Simulation summary

1. MgGeN2 (I-42d): DFT (PBEsol) mean electron mass 0.23 m_e
2. SrMg2Se3 (Immm): r2SCAN+D3(BJ) mean electron mass 0.20 m_e
3. BaZnOTe (P63mc, No. 186): SCAN+rVV10 mean electron mass 0.19 m_e
4. Pd2Sn2Se5S (Cm): rVV10 mean electron mass 0.31 m_e
5. MgInAlSe4 (I-4, No. 82): DFT (PBEsol) mean electron mass 0.19 m_e
6. LaSc3InN5 (Imm2): DFT (r2SCAN) mean electron mass 0.49 m_e
7. Sr4Ca2P3At3 (C2/m, No. 12): r2SCAN+D3(BJ) (remark: doubtful) mean electron mass 0.47 m_e
8. KAlSe2 (C2, No. 5): vdW-DF3-opt2 mean electron mass 0.29 m_e
9. Cd2Zn2SSe3 (P3m1, No. 156): DFT (r2SCAN) mean electron mass 0.13 m_e
10. Cd2Mg5Te7 (R3m, No. 160): DFT (r2SCAN) mean electron mass 0.17 m_e
11. HfZrTi2S8 (P3m1, No. 156): revTPSS mean electron mass 0.81 m_e
12. BaGaAlSe4 (P4/nbm, No. 125): r2SCAN+rVV10 mean electron mass 0.33 m_e
13. BaAu2SiTe3Se (Cm, No. 8): rev-vdW-DF2 (remark: doubtful: the gap is so narrow that the bands may be inverted) mean electron mass 0.09 m_e
14. K3AuSeS (R3c, No. 161): r2SCAN+D3(BJ)-ATM mean electron mass 0.47 m_e
15. Cu2HgCl3I (P1, No. 1): DFT (PBEsol) mean electron mass 0.22 m_e
16. Mg2CdZn2O5 (I-4m2, No. 119): hybrid DFT (HSE06) mean electron mass 0.30 m_e
17. HfPt2Se5Te (Cm, No. 8): DFT (LDA) (remark: doubtful) mean electron mass 0.82 m_e
18. KSbTe2 (R-3m, No. 166): DFT (PBEsol) mean electron mass 0.13 m_e
19. Zr3S2Se4 (P3m1, No. 156): TASK mean electron mass 0.60 m_e
20. In2Al2P3Sb (R3m, No. 160): DFT (LDA) mean electron mass 0.09 m_e
21. Zn4SnGe3N8 (P1, No. 1): TM mean electron mass 0.15 m_e
22. Na2LiP (P63/mmc): DFT (r2SCAN) mean electron mass 0.20 m_e
23. ordered InTe0.5S0.5 (Pmn21, No. 31): AK13 (remark: doubtful) mean electron mass 0.25 m_e
24. Cs5H3F2 (C2/m, No. 12): DFT (PBEsol) mean electron mass 0.62 m_e